Computed values

When Ru(CH2CHCHCH2)(CO)2 adsorbed on the Ru (0001) facet is calculated with RPBE//rev-vdW-DF2 (remark: the same calculation in rev-vdW-DF2 missed its lab check), the formation energy referenced to solid Ru and gas-phase CH4, H2O and H2 is 7.74 eV.